DFT results

At the r2SCAN meta-GGA level, a single interstitial K atom in a-TiB2 (relaxed from the largest voids, mean over sites) (remark: a learned potential made the glass) shows a Bader charge of K (at the easiest hop's saddle) of 0.47 e, a Bader volume of K (at the easiest hop's saddle) of 13.2 Å³, a magnetic moment of K (at the easiest hop's saddle) of 0 μB and a distance from K to its nearest atom (at the easiest hop's saddle) of 2.34 Å.
At the rev-vdW-DF2 level, the transition state for inward diffusion of O at NiSi(010) with mixed Ni/Si termination (axes b < a < c, the most weakly bound atom of an adsorbed layer of 5.2 O atoms/nm² (3 per cell), with the others left on the surface, between its most stable site up to 2.15 Å deep and that 2.15 to 4.3 Å deep) (remark: a whole plane shifted sideways, so it may depend on the slab's size; the saddle leads to a state with a displaced host atom) shows a height of O above the clean surface's top atoms of -1.06 Å, a distance from O to the nearest Si of 1.72 Å, a distance from O to the nearest Ni of 1.93 Å, a distance from O to the nearest other O of the layer of 2.59 Å and a Bader charge of O of -1.50 e.
According to r2SCAN ΔSCF on r2SCAN+rVV10 geometries, a surface Ti atom (bonded to 6 O; 1.4 Å below the adsorbate-free surface's top heavy atom) beside reacted XeF2 (split into Xe (with no bond to the surface) and 2 × F (on Ti)) on hydroxylated (001) surface of anatase TiO2 with 4.7 terminal OH groups per nm² (coverage 0.78 per nm²) (remark: its lab check passed, but had no case like this; the real surface's full reconstruction is left out; its calibration, in a metal, may not carry over; other products may be lower; less sure for a transition metal in a compound) has a core-level Ti 2p3/2 binding energy (from the vacuum level of the adsorbate-free surface, calibrated to one measured line) of 463.24 eV.
At the RPBE on r2SCAN geometries level, Si_Ru substitutional defect in amorphous Ru80P20 (mean over sites) (remark: not checked against measurements; a learned potential made the glass; sites were chosen for an easy hop of the host's atom) shows a binding energy to a neighbouring Ru vacancy (positive if they attract) of 0.15 eV and a barrier to hop into a neighbouring Ru vacancy of 0.61 eV.
According to HSE06+rVV10 on r2SCAN+rVV10 geometries, one Sr atom on free-standing graphene with a six-atom hole (one ring) whose 6 rim atoms each carry one F (remark: not checked against measurements; a trap on the path costs more to leave; leaving the opening costs more) has a barrier to pass through the sheet from where it lands of 0.31 eV.
At the harmonic transition-state theory on RPBE//rev-vdW-DF2 level, the reaction SiH3CH3* → CH3* + SiH3* on Si-terminated tetragonal WSi2(112) precovered with 14.5 Si per nm² (1.24 nm² cell) (remark: the surface itself rearranges; an adsorbed state may be short-lived; the layer rearranges into a lower form than its reference; the search may have missed a lower arrangement of the layer) shows a log10 of the backward rate constant in s⁻¹ (300 °C, per site at unit coverages) of -15.6.
At the LC-ωPBE-D3(BJ)/SMD//B3LYP-D4 level, the aqueous cleavage of the Si-O bond of Si(OH)F2-OSiH3 (a cluster model of SiO2) by F⁻ (4 further explicit waters, etchant at 1 mol/L, associative path) (remark: this method missed its lab check; in ωB97M-V/SMD it lies below a neighboring minimum, so is no barrier from that side; the vibrations don't confirm a saddle) shows a Gibbs energy of the first transition state relative to the separated reactants (Si-F forms, 25 °C) of 17.3 kJ/mol.
According to PBEsol on HSE06 geometries, an Os substitutional on Ge in rutile germanium oxide [P42/mnm] (charge +1, spin 3/2, about D2h symmetry, nucleus: Os with 6 O at 1.93 to 1.94 Å, part of the defect and with the most spin) (remark: transition-metal guests' couplings missed their lab check; the ground state is unsure; not a gapped ground state in this method; the orbital term is left out, and may be large; the isotropic part lacks core polarization) has an axial ¹⁸⁹Os hyperfine coupling b (A∥ = a + 2b) of 4.06 MHz.